Simulation summary

| compound | case | theory | remark | result |
|---|---|---|---|---|
| (111)-oriented polar orthorhombic Hf0.5Zr0.5O2 (space group Pca2_1) between short-circuited (0001)-oriented ruthenium electrodes | 6 cation planes thick, ordered alloy, hcp Ru strained to fit the film, abrupt single-domain model, polarization counted from cubic fluorite, with V in place of all the outermost cations and 1/2 O added for each outermost cation at its top interface, at the bottom electrode | LDA on r²SCAN+rVV10 geometries | the same calculation in r2SCAN+rVV10 missed its lab check; sensitive to spin; includes any change in the interface's bonding | ΔΦ_B for electrons (P away from electrode − P toward electrode) -0.14 eV |
| short-circuited Ni/o-Hf0.5Zr0.5O2/Ni heterostructure (polar Pca2_1 phase, all layers (001)-oriented) | 8 cation layers, ordered cation arrangement, fcc nickel pseudomorphic to the film, single ferroelectric domain, abrupt junctions, P relative to centrosymmetric cubic fluorite | LDA on r²SCAN+rVV10 geometries | the same calculation in r2SCAN+rVV10 missed its lab check; includes any change in the interface's bonding | ΔΦ_B for electrons (P away from electrode − P toward electrode) -0.43 eV |
| (001)-oriented polar orthorhombic Hf0.5Zr0.5O2 (space group Pca2_1) between short-circuited (110)-oriented molybdenum electrodes | 8 cation planes thick, ordered alloy, bcc Mo strained to fit the film, abrupt single-domain model, polarization counted from cubic fluorite, with W in place of the metal of the electrode's first plane at its top interface, at the top electrode | PBEsol with a finer k-mesh on r²SCAN+rVV10 geometries | the same calculation in r2SCAN+rVV10 missed its lab check; includes any change in the interface's bonding | ΔΦ_B for electrons (P away from electrode − P toward electrode) -0.46 eV |
| (001)-oriented polar orthorhombic Hf0.5Zr0.5O2 (space group Pca2_1) between short-circuited (110)-oriented tungsten electrodes | 8 cation planes thick, ordered alloy, bcc W strained to fit the film, single domain, polarization counted from cubic fluorite, with Ga in place of all the outermost cations and 1/2 O removed for each outermost cation at its top interface, at the top electrode | PBEsol on r²SCAN+rVV10 geometries | the same calculation in r2SCAN+rVV10 missed its lab check; an interface reacted; includes any change in the interface's bonding | ΔΦ_B for electrons (P away from electrode − P toward electrode) 0.93 eV |
| wurtzite Al0.86B0.14N(0001) film sandwiched between Ti-terminated TiN(111) electrodes under short-circuit conditions | monodomain film with 8 cation planes, chemically ordered with the minority cation in zigzag chains, lattice mismatch taken up by straining the rocksalt TiN | LDA on r²SCAN+rVV10 geometries | the same calculation in r2SCAN+rVV10 missed its lab check; an interface reacted; includes any change in the interface's bonding | ΔΦ_B for electrons (P away from electrode − P toward electrode) -0.38 eV |
| wurtzite Zn0.67Mg0.33O(0001) film sandwiched between two Cu(111) electrodes under short-circuit boundary conditions | single-domain film of 8 cation layers, minority cations ordered in zigzag chains, sharp interfaces, fcc Cu electrodes strained to the film lattice | PBEsol on r²SCAN+rVV10 geometries | the same calculation in r2SCAN+rVV10 missed its lab check; a band edge is near the Fermi level in r2SCAN+rVV10, so carriers may spill into the film; includes any change in the interface's bonding | ΔΦ_B for electrons (P away from electrode − P toward electrode) -0.29 eV |
| a shorted capacitor of polar (Pca21) ZrO2 (001) between Ti-ended TiN(111) electrodes | 8 cation planes thick, rock-salt TiN strained to fit the film, abrupt single-domain model, polarization counted from cubic fluorite, with 1/2 O removed and 1/2 F added for each outermost cation at its top interface, at the top electrode | LDA on r²SCAN+rVV10 geometries | the same calculation in r2SCAN+rVV10 missed its lab check; a band edge is near the Fermi level in r2SCAN+rVV10, so carriers may spill into the film; electrons in the film probably pin an interface's barrier; includes any change in the interface's bonding | ΔΦ_B for electrons (P away from electrode − P toward electrode) 0.03 eV |
| wurtzite Al0.67Sc0.33N(0001) film sandwiched between two Pt(111) electrodes under short-circuit boundary conditions | 8 cation planes thick, ordered alloy with zigzag chains of the rarer cation, fcc Pt strained to fit the film, abrupt single-domain model, with Nb in place of the metal of the electrode's first plane at its top interface, at the bottom electrode | r²SCAN+rVV10 | this method missed its lab check; an electrode reconstructed; includes any change in the interface's bonding | ΔΦ_B for electrons (P away from electrode − P toward electrode) -0.44 eV; effective screening length -0.017 angstrom |
| a shorted capacitor of polar (Pca21) HfO2 (001) between W(110) electrodes | 8 cation planes thick, bcc W strained to fit the film, abrupt single-domain model, polarization counted from cubic fluorite, with 1/2 O removed and 1/2 N added for each outermost cation at its top interface, at the top electrode | PBEsol with a finer k-mesh on r²SCAN+rVV10 geometries | the same calculation in r2SCAN+rVV10 missed its lab check; includes any change in the interface's bonding | ΔΦ_B for electrons (P away from electrode − P toward electrode) 0.34 eV |
| wurtzite Zn0.67Mg0.33O(0001) sandwiched between short-circuited N-terminated WN(0001) electrodes | 8-cation-layer monodomain film, minority cations ordered in zigzag chains, sharp interfaces, NiAs-structure WN electrodes strained to the film lattice | RPBE on r²SCAN+rVV10 geometries | the same calculation in r2SCAN+rVV10 missed its lab check; an electrode reconstructed; carriers spilled into the film in r2SCAN+rVV10, so barriers and fields reflect a pinned band edge, not the interface; includes any change in the interface's bonding | ΔΦ_B for electrons (P away from electrode − P toward electrode) 0.49 eV |
| a shorted capacitor of wurtzite Al0.86B0.14N (0001) between W-ended WN(0001) electrodes | 8 cation planes thick, ordered alloy with zigzag chains of the rarer cation, NiAs-type WN strained to fit the film, single domain | LDA on r²SCAN+rVV10 geometries | the same calculation in r2SCAN+rVV10 missed its lab check; the electrode is strained by up to 5.5%; an interface reacted; includes any change in the interface's bonding | ΔΦ_B for electrons (P away from electrode − P toward electrode) -0.27 eV |
| a shorted capacitor of polar (Pca21) Hf0.5Zr0.5O2 (001) between Ti-ended TiN(111) electrodes | 8 cation planes thick, ordered alloy, rock-salt TiN strained to fit the film, abrupt single-domain model, polarization counted from cubic fluorite, with Nb in place of all the outermost cations and 1/2 O added for each outermost cation at its top interface, at the bottom electrode | RPBE on r²SCAN+rVV10 geometries | the same calculation in r2SCAN+rVV10 missed its lab check; includes any change in the interface's bonding | ΔΦ_B for electrons (P away from electrode − P toward electrode) 0.58 eV |
| (001)-oriented polar orthorhombic Hf0.5Zr0.5O2 (space group Pca2_1) between short-circuited (110)-oriented iridium electrodes | 8 cation layers, ordered cation arrangement, fcc iridium pseudomorphic to the film, single ferroelectric domain, abrupt junctions, P relative to centrosymmetric cubic fluorite | LDA on r²SCAN+rVV10 geometries | the same calculation in r2SCAN+rVV10 missed its lab check; includes any change in the interface's bonding | ΔΦ_B for electrons (P away from electrode − P toward electrode) -0.35 eV |
| wurtzite AlN(0001) film sandwiched between two Pd(001) electrodes under short-circuit boundary conditions | thickness = 8 cation planes, misfit strain applied to the fcc Pd electrodes, abrupt interfaces and a single domain assumed | LDA on r²SCAN+rVV10 geometries | the same calculation in r2SCAN+rVV10 missed its lab check; includes any change in the interface's bonding | ΔΦ_B for electrons (P away from electrode − P toward electrode) 0.46 eV |
| wurtzite Al0.67Sc0.33N(0001) film sandwiched between two Mo(110) electrodes under short-circuit boundary conditions | 8 cation planes thick, ordered alloy with zigzag chains of the rarer cation, bcc Mo strained to fit the film, single domain, with Ga in place of all the outermost cations at its top interface, at the bottom electrode | RPBE on r²SCAN+rVV10 geometries | the same calculation in r2SCAN+rVV10 missed its lab check; an interface reacted; includes any change in the interface's bonding | ΔΦ_B for electrons (P away from electrode − P toward electrode) -0.53 eV |
| a shorted capacitor of wurtzite Al0.67Sc0.33N (0001) between Ti-ended TiN(111) electrodes | 8 cation planes thick, ordered alloy with zigzag chains of the rarer cation, rock-salt TiN strained to fit the film, abrupt single-domain model, with 1 N removed and 1 O added for each outermost cation at its top interface, at the top electrode | PBEsol on r²SCAN+rVV10 geometries | the same calculation in r2SCAN+rVV10 missed its lab check; the electrode is strained by up to 5.6%; a band edge is near the Fermi level in r2SCAN+rVV10, so carriers may spill into the film; includes any change in the interface's bonding | ΔΦ_B for electrons (P away from electrode − P toward electrode) 0.90 eV |
| RuAl(110)/FE-Hf0.5Zr0.5O2(001) (Pca2_1)/RuAl(110) junction at zero bias (short circuit) | 8 cation planes thick, ordered alloy, CsCl-type RuAl strained to fit the film, abrupt single-domain model, polarization counted from cubic fluorite, with 1/2 O removed and 1/2 N added for each outermost cation at its top interface, at the top electrode | spin-polarized r²SCAN+rVV10 on geometries relaxed without spin | the same calculation in r2SCAN+rVV10 missed its lab check; includes any change in the interface's bonding | ΔΦ_B for electrons (P away from electrode − P toward electrode) -0.02 eV |
| wurtzite-phase AlN (0001) layer between two grounded Ru (0001) contacts | 8 cation planes thick, hcp Ru strained to fit the film, abrupt single-domain model, with 1/3 H added for each outermost cation at its top interface, at the bottom electrode | PBEsol on r²SCAN+rVV10 geometries | the same calculation in r2SCAN+rVV10 missed its lab check; sensitive to the k-mesh; includes any change in the interface's bonding | ΔΦ_B for electrons (P away from electrode − P toward electrode) -0.24 eV |
| short-circuited Rh/o-Hf0.5Zr0.5O2/Rh heterostructure (polar Pca2_1 phase, all layers (111)-oriented) | 6 cation planes thick, ordered alloy, fcc Rh strained to fit the film, abrupt single-domain model, polarization counted from cubic fluorite, with 1/2 O added and 1/2 H added for each outermost cation at its top interface, at the top electrode | TASK on r²SCAN+rVV10 geometries | the same calculation in r2SCAN+rVV10 missed its lab check; includes any change in the interface's bonding | ΔΦ_B for electrons (P away from electrode − P toward electrode) -0.30 eV |
| a shorted capacitor of wurtzite Zn0.67Mg0.33O (0001) between Si-ended CoSi2(111) electrodes | 8 cation planes thick, ordered alloy with zigzag chains of the rarer cation, fluorite-type CoSi2 strained to fit the film, single domain | PBEsol with a finer k-mesh on r²SCAN+rVV10 geometries | the same calculation in r2SCAN+rVV10 missed its lab check; an electrode reconstructed; an interface reacted; a band edge is near the Fermi level in r2SCAN+rVV10, so carriers may spill into the film; includes any change in the interface's bonding | ΔΦ_B for electrons (P away from electrode − P toward electrode) -0.31 eV |